First-principles data

| Crystal | Symmetry | System | Functional | Remark | Result |
|---|---|---|---|---|---|
| intermediate in the Ir(SiH3)(CO)3 + CH3CHCH2 channel of the gas-phase Ir(CH2CHCH2)(CO)3 + SiH4 reaction | - | singlet, with only the breaking Ir–C and forming Ir–Si bonds present among the reacting bonds | ωB97X-D3(BJ) | - | Ir-C internuclear distance for the bond broken in going from reactants to products 2.17 Å; Mayer bond order (MBO) of the Ir–C bond cleaved during the reaction 0.78; H-Si internuclear distance for the bond broken in going from reactants to products 2.59 Å; Mayer bond order (MBO) of the H–Si bond cleaved during the reaction 0.11; Ir–Si separation for the bond created by the reaction 2.40 Å; iridium-silicon bond order from Mayer analysis for the bond that the reaction forms 0.75 |
| splitting of adsorbed cyclo[CH(SiCl)CHCHCHCH] into adsorbed Cp and adsorbed SiCl on the Si-terminated (10-12) facet of TaSi2 | - | - | r²SCAN+rVV10//rev-vdW-DF2 | the same calculation in rev-vdW-DF2 missed its lab check | reaction barrier measured from the adsorbed reactant 0.80 eV |
| 3-atom copper nucleus on the clean GaAs(110) surface | - | most stable configuration found, no reaction with the surface | GGA-PBEsol | the same calculation in r2SCAN+rVV10 missed its lab check; an atom lies within the surface | Eb = [n E_adatom/slab − E_cluster/slab − (n − 1) E_slab]/n 0.54 eV; adatom detachment energy (one atom, final state an isolated adatom) 0.54 eV; formation energy per atom with respect to bulk metal 1.03 eV; per-atom atomization energy of the supported cluster, to free atoms and the bare surface 3.05 eV |
| (111) γ-surface point halfway along 1/6[11-2] in a random fcc Cu0.917Si0.083 alloy | - | segregation-free | RPBE on r²SCAN geometries | not checked against measurements | GSF energy 123 mJ/m² |
| thermal ALD of CoSi on Co/Si-terminated CoSi(100) from CoCl2, then SiCl4, then H2 | - | doses: 10 Pa for 2 s then 100 Pa for 10 s then 100 Pa for 10 s, with 5 s purges | a mean-field microkinetic model on RPBE//rev-vdW-DF2 (worse than guessing on published processes) | this model missed its lab check; growth from the precursor alone may be false; some by-products' volatility is assumed; self-limited growth, off the film's composition | net Co atom uptake per ALD cycle at 200 °C 3.7 atoms/nm²; net Si atom uptake per ALD cycle at 200 °C 0.00 atoms/nm²; net Co atom uptake per ALD cycle at 300 °C 3.1 atoms/nm²; net Si atom uptake per ALD cycle at 300 °C 0.00 atoms/nm²; net Co atom uptake per ALD cycle at 400 °C 0.67 atoms/nm²; net Si atom uptake per ALD cycle at 400 °C 0.00 atoms/nm² |
| reaction cyclo[C(CH3)N(CH3)SiN(CH3)]* → SiN(C(CH3)(NCH3))(CH3)* on Ru(10-11) | - | - | harmonic transition-state theory on optB88-vdW//rev-vdW-DF2 | the same calculation in rev-vdW-DF2 missed its lab check on barriers | log₁₀ of the forward rate constant kf (s⁻¹) at 200 °C 11.2; log₁₀ of the forward rate constant kf (s⁻¹) at 300 °C 11.6; log₁₀ of the forward rate constant kf (s⁻¹) at 400 °C 11.8; log10(k_−1/s⁻¹), reverse step, T = 300 °C 5.6 |
| Si vacancy with added 3 H near the interface of SiO2 on Si(001) (model 3) | - | distance from interface 1 into the Si: 3.4 Å | HSE | one site in one model; this method missed its lab check | defect level (+1/0) above EV of silicon 0.05 eV; defect level (0/-1) above EV of silicon 0.85 eV |
| RuCpEt(CO)2 adsorbed on bare Cu2O(111) | - | associative (non-dissociative) adsorption at 0.81 nm⁻² | r²SCAN+rVV10 | the surface is metastable, as it has a lower form | net QTAIM charge of the adsorbate 0.04 e; ΔE_vac on adsorption -1.35 eV |
| AlH(CH3)I adspecies on the Al termination of Al3Ti(110) | - | - | r²SCAN+rVV10//rev-vdW-DF2 | the same calculation in rev-vdW-DF2 missed its lab check on binding energies | harmonic ΔG_ads at 200 °C, 10 Pa -0.75 eV; harmonic ΔG_ads at 300 °C, 10 Pa -0.48 eV; harmonic ΔG_ads at 400 °C, 10 Pa -0.21 eV |
| Mo self-diffusion along the coincidence interface of Mo(110) with Ti-terminated TiN(111) | - | 14:13 coincidence cell, rotation angle 0.8°, TiN strained by 0.2% and -2.7% | GGA-PBEsol | the same calculation in r2SCAN missed its lab check; an idealized interface | Em^vac along [-111] for Mo 0.96 eV; Em^vac along [1-12] for Mo 0.96 eV; self-interstitial migration barrier along [-111] (Mo) 0.35 eV; self-interstitial migration barrier along [1-12] (Mo) 0.35 eV |
| monoclinic zirconium dioxide | - | interstitial Ti atom, minimum-energy geometry along the jump path | HSE | not checked against measurements | lowest diagonal component of the elastic dipole tensor in its principal axes, for charge state +2 and a Fermi level at the valence band edge (positive if it swells the crystal) -1.1 eV; P2 (principal elastic dipole components ordered P1 ≤ P2 ≤ P3, positive = expansive), q = +2, EF = E_VBM 11.6 eV; largest eigenvalue of the defect force-dipole tensor at charge +2, with the Fermi level at the valence band edge (positive when the defect expands the lattice) 20.8 eV |
| gas-phase reaction Al(vinyl)3 → Al(vinyl)2 + vinyl | - | - | PBE0-D3(BJ) | - | initial-state Al-C bond length for the ligand that is lost 1.943 Å; summed Wiberg-Mayer bond order to the departing ligand 0.84; relaxed bond force constant k_relaxed for the bond that dissociates 245 N/m; net Bader charge on the leaving group in the reactant -0.77 e; vertical bond dissociation energy, electronic energy only 408 kJ/mol |
| a-In-Zn-O (cation ratio In:Zn = 1:1) | - | In atom (bonded to 6 O; 2.34 Å from the defect) at an O vacancy (charge +2; the missing O was bonded to 4 In; nearest metals In at 2.1 Å, In at 2.3 Å, In at 2.3 Å, In at 2.6 Å and Zn at 3.0 Å) | HSE06 on r²SCAN geometries | such values missed their lab check, which had only other elements; a learned potential made the glass | ¹¹⁵In quadrupole coupling C_Q (eQV_zz/h) 186 MHz |
| SiH(CH3)3 adsorbed on Ir(111) precovered with 11.6 F per nm² | - | 1.03 nm² cell | optB88-vdW//rev-vdW-DF2 | the same calculation in rev-vdW-DF2 missed its lab check on clean surfaces; an adsorbed state may be short-lived | adsorption energy, with more negative values meaning stronger binding -2.42 eV |
| a-Ga-Zn-O (cation ratio Ga:Zn = 1:2) | - | Zn atom (bonded to 4 O at 1.93 to 2.19 Å), pristine, quenched model 2 | r²SCAN | such values missed their lab check; a learned potential made the glass | ⁶⁷Zn quadrupolar coupling constant C_Q 20.3 MHz; quadrupolar asymmetry parameter ηQ 0.16 |
| gas-phase reaction TaI5 + H2 → TaHI4 + HI | - | - | ωB97M-V//PBE0-D3(BJ) | not checked against measurements | ΔH_rxn at 298 K 78.2 kJ/mol; reaction Gibbs free energy at 298 K and 1 bar 66 kJ/mol; reaction Gibbs free energy at 500 K and 1 bar 58 kJ/mol; reaction Gibbs free energy at 700 K and 1 bar 49 kJ/mol |
| aqueous conversion of [Sc(C2H5O7P2)(OH)(H2O)3]⁻ (distorted octahedral, singlet, ligand bound by 2 phosphoryl O, protonated at alcohol O and phosphoryl O) to [Sc(C2H4O7P2)(H2O)4]⁻ (octahedral, singlet, ligand bound by 2 phosphoryl O, protonated at alcohol O) | - | balanced by liquid water; ligand, in any protonation state: 1-hydroxyethane-1,1-diphosphonate | r²SCAN-D4/SMD//B3LYP-D4 with no outer waters | not checked against measurements | standard Gibbs free energy change at 25 °C 11.7 kJ/mol |
| indium gallium zinc oxide | R3m, No. 160 | Mn-on-Ga substitution | r²SCAN | - | shortest Mn–O bond length, q = +2 1.76 Å; manganese displacement from the lattice site in the +2 charge state 0.03 Å; shortest Mn–O bond length, q = +1 1.83 Å; manganese displacement from the lattice site in the +1 charge state 0.05 Å; shortest Mn–O bond length, q = 0 1.91 Å; manganese displacement from the lattice site in the 0 charge state 0.00 Å |
| bulk AlF3 | R-3c | etch reaction AlF3(s) + HI(g) → AlF2I(g) + HF(g) | RPBE//r²SCAN+rVV10 | only r2SCAN+rVV10 has a lab check's verdict | ΔE_overall per atom removed 2.09 eV |
| HfZrO4 | Pc | C on O's site next to N on O's site, polar orthorhombic phase, Hf and Zr in alternate (001) planes, charge -1, on the O site with 2 Hf at 2.12 to 2.24 Å and 2 Zr at 2.15 to 2.26 Å and the O site with 2 Zr at 2.04 to 2.16 Å and 1 Hf at 2.13 Å, atom: C with 1 N at 1.52 Å, 4 Zr at 2.21 to 2.88 Å and 2 Hf at 2.31 to 2.90 Å, part of the defect | HSE06 ΔSCF on r²SCAN geometries | such values missed their lab check | C 1s XPS chemical shift vs. C on the O site (q = -2) 2.39 eV |
| LiF (100) surface | - | reaction Li* + F* + SiCl4(g) → Li vacancy + LiCl(g) + SiFCl3(g) at a top Li atom (originally bonded to 5 F), surface area of 1.18 nm² per cell | ωB97M-V//r²SCAN+rVV10 | r2SCAN+rVV10 missed its lab check on which materials etch | ΔE_overall per atom removed 3.17 eV |
| the gas-phase dissociation CF2=C=CF2 → C3F3 + F | - | parent molecule: tetrafluoroallene | ωB97M-V//ωB97X-D3(BJ) | not checked against measurements | BDE(0 K) 5.14 eV |
| F on O's site in a stack of monoclinic HfO2(001) between Ti3AlC(001) electrodes | - | 2.7 Å from the electrode's outer plane at interface 1, at a site bonded to 2 Hf + 1 Ti, 7.5×10¹³ per cm² | GGA-PBEsol | one site in one model; the defect moves or rebonds away from this site; not checked against measurements | E_form (EF = electrode Fermi level, μ referenced to molecular F2 and O2) 0.76 eV |
| pseudomorphic iron on iridium (100) | - | - | rev-vdW-DF2 | the same calculation in r2SCAN+rVV10 missed its lab check on wetting | wetting energy per atom for monolayer 1 (relative to unstrained bulk metal, negative if wetting is favorable) -0.14 eV; energy cost per atom of growing monolayer 2 from strain-free bulk metal 0.04 eV; energy cost per atom of growing monolayer 3 from strain-free bulk metal -0.01 eV; first-monolayer wetting energy per unit area relative to the bulk metal (negative = wetting) -0.31 J/m2; binding energy per atom of the first monolayer relative to free atoms (positive = bound) 5.18 eV; energy cost per atom of placing the first monolayer in the second layer, with the substrate's top layer above it -0.05 eV |
| Pca21-phase ZrO2 with germanium on 6.25% of its cation sites and charge-uncompensated vacancies on 3.12% of its O sites | - | zero external stress, one Zr30Ge2O62 SQS supercell, one domain, index 1 for the long axis and 3 for the polar axis, pointing along P relative to fluorite | r²SCAN | not checked against measurements | elastic constant C11 301 GPa; elastic constant C22 335 GPa; elastic constant C33 323 GPa; elastic constant C23 105 GPa; elastic constant C13 80 GPa; elastic constant C12 108 GPa |
| hydroxylated (0001) surface of α-Al2O3 with a bridging OH density of 15.3 nm⁻² | - | reaction O-H* + O-AlMeCl* → (O)2AlCl* + CH4 (later ligand exchange; following O-H* + AlMe2Cl → O-AlMeCl* + CH4; the grafted Al is bonded to one O and two OH of the surface), A = 1.37 nm² per surface cell | ωB97M-V//r²SCAN+rVV10 | not checked against measurements | ΔE_rxn (separated products) -1.28 eV; energy of reaction to the adsorbed products (desorption not included) -1.48 eV; energy required to desorb the gaseous product 0.20 eV |
| amorphous Si3N4 surface with 4.3 NH2 nm⁻² and 4.3 NH nm⁻² | - | bis(cyclopentadienyl)ruthenium adsorbed on a full inhibitor layer of acetic acid (bound by AcOH + NH2* → C2H3O2* + NH3; 4.3 per nm²), lateral cell area 1.16 nm², under 10 Pa of gas | transition-state theory on optB88-vdW//r²SCAN+rVV10 | not checked against measurements; one patch of a glass that a learned potential made; the slab has a lower form; with estimated vibrations | log10 of the equilibrium fractional coverage of the molecular (non-dissociated) precursor state at 250 °C, ignoring its reactions -4.2 |
| amorphous In-Ga-Zn-O (In:Ga:Zn = 1:2:1) | - | O atom (bonded to 1 In and 2 Ga at 1.86 to 2.22 Å), pristine, quenched model 2 | r²SCAN with semicore states | such values missed their lab check; a learned potential made the glass | ¹⁷O quadrupole coupling C_Q (eQV_zz/h) 4.84 MHz |
| homogeneous gas-phase addition reaction Ir(acac)(1,5-COD) + Si2H6 → Ir(SiH3)2(acac)(1,5-COD) | - | acac: acetylacetonate, cod: 1,5-cyclooctadiene | transition-state theory with Eckart tunneling on ωB97M-V//ωB97X-D3(BJ) | this method missed its lab check on rates; may be far slower at low pressure | log₁₀[k∞(100 °C)/(cm³ molec⁻¹ s⁻¹)] -21.3; log₁₀[k∞(200 °C)/(cm³ molec⁻¹ s⁻¹)] -20.0; log₁₀[k∞(300 °C)/(cm³ molec⁻¹ s⁻¹)] -19.2; log₁₀[k∞(400 °C)/(cm³ molec⁻¹ s⁻¹)] -18.5 |
| the gas-phase dissociation [CuI]2 → CuI + CuI | - | - | r²SCAN-D4//ωB97X-D3(BJ) | not checked against measurements | BDE(0 K) 2.59 eV |
| I loss from MoOI4* to give MoOI3* and I* on the Si-terminated (10-11) facet of hexagonal-phase MoSi2 | - | - | rev-vdW-DF2 | the saddle has no imaginary mode on a rigid slab; the saddle is mainly another motion than the bond's breaking; further bonds break past the saddle | molybdenum-iodine distance in the activated complex (bond being broken) 2.94 Å; net Bader charge on the adsorbate in the activated complex -1.98 e; zero-point vibrational energy correction to the forward reaction barrier -0.01 eV |
| an O vacancy in amorphous In-Zn oxide (In:Zn = 1:5) | - | 150-atom sample no. 1 | r²SCAN + transition-state theory | a learned potential made the glass; not checked against measurements; corrected for the glass's own relaxation | log10 of the defect diffusion coefficient in cm²/s at 100 °C, with the Fermi level at the CBM and trapping at charge 0 -14.7; log10 of the defect diffusion coefficient in cm²/s at 200 °C, with the Fermi level at the CBM and trapping at charge 0 -11.7; log10 of the defect diffusion coefficient in cm²/s at 300 °C, with the Fermi level at the CBM and trapping at charge 0 -9.7; log10 of the defect diffusion coefficient in cm²/s at 400 °C, with the Fermi level at the CBM and trapping at charge 0 -8.4 |